Simulation summary

CaLiAs (P-6m2)
functional: DFT (LDA)
single-crystal elastic constant C33: 108.7 GPa
single-crystal elastic constant C44: 18.50 GPa
Hill-averaged Poisson ratio: 0.237
longitudinal wave velocity of the polycrystalline aggregate: 5.229 km/s
transverse wave speed cT in a polycrystalline solid: 3.069 km/s
Debye temperature from elastic wave velocities: 372.0 K

ZrCo2Sc (Fm-3m)
functional: DFT (r2SCAN)
V/N: 16 Å^3/atom

Sn2TiBa3O9 (P-3m1)
functional: r²SCAN+D3(BJ)-ATM
effective mass of electrons: 0.55 m₀

SiSH2 (Cm)
functional: rVV10
remark: without LO-TO splitting
top zone-centre optical mode: 4266 cm⁻¹

ordered Sn0.5Ge0.4Si0.1 (Imm2)
functional: PET-OMat-S (machine-learned potential)
lowest q = 0 optical phonon frequency ν_opt (minus sign if imaginary): 35.95 cm⁻¹

ZrV2Mo3 (Cmmm), on the lattice of TiV2Mo3
functional: DFT (r2SCAN)
electrical resistivity at 300 K: 13 μΩ·cm

AcLuTe3 (Cmcm)
functional: DSH+SOC
calculated Eg: 0.7 eV

TlPbGaH6 (P3m1)
functional: PET-MAD-S 1.6 (machine-learned potential)
remark: doubtful: the cell is unstable against strain in DFT
arithmetic mean of the Voigt and Reuss shear moduli: 11.81 GPa
Hill Young's modulus EH: 29.52 GPa
Hill-averaged Poisson ratio: 0.250
longitudinal wave velocity of the polycrystalline aggregate: 2.363 km/s
transverse wave speed cT in a polycrystalline solid: 1.364 km/s
Debye temperature from elastic wave velocities: 186.3 K

In2CdSiO6 (R3), ε_biax = +1.5% in the (0001) plane
functional: DFT (PBEsol)
static εr: 16

Zn3SeTe2 (Imm2)
functional: WC
hole effective mass (harmonic mean over directions): 0.186 m₀

Pt4Rh3Ru (P4/mmm)
functional: DFT (PBEsol)
E_form: 0.1 eV per atom

V2Nb3 (Fmmm)
functional: DFT (r2SCAN)
remark: doubtful: it relaxed to a cell whose proportions differ from the given one's by over 8%
DOS within ~0.4 eV of EF: 1.408 states/eV per atom
frequency of the highest optical mode at Γ in the computed cell: 238.4 cm⁻¹

BaSr2MgSi2O8 (P-3m1)
functional: hybrid DFT (HSE06)
calculated Eg: 6.7 eV

VS2IBr (P-1), cell parameters taken from NbS2IBr
functional: DD-PBE0+SOC
calculated Eg: 1.9 eV

sodium trichlorostannate (R3c)
functional: mBEEF
E_form: -1.5 eV per atom

PdCr4 (Fmmm)
functional: DFT (r2SCAN)
V/N: 12 Å^3/atom

cubic perovskite rubidium tantalate
functional: hybrid DFT (HSE06)
calculated minimum direct band gap: 3.870 eV

Sc3Cd3P3SeS2 (Cm)
functional: hybrid DFT (HSE06)
average of the 4 shortest interatomic distances from the P site: 2.545 Å

BaSr2CaS4 (Cmmm)
functional: DFT (r2SCAN)
E_form: -2.4 eV per atom

AlInMgSe4 (I-4)
functional: r²SCAN+D3(BJ)
remark: doubtful
hole effective mass (harmonic mean over directions): 1.472 m₀

GaIr3Ti2 (P4/mmm)
functional: rVV10
E_form: -0.7 eV per atom

Al2Ga2N3P (Pmm2)
functional: DFT (PBEsol)
remark: without LO-TO splitting
top zone-centre optical mode: 664 cm⁻¹

Al2BeTe3Se (P1), +1.5% strain applied along the [100] axis
functional: DFT (PBEsol)
energy difference ΔE with respect to the unstrained lattice: 0.785 meV/atom
σ (uniaxial, tension positive): 0.641 GPa

InGeTe2 (R-3m)
functional: SCAN
V/N: 28 Å^3/atom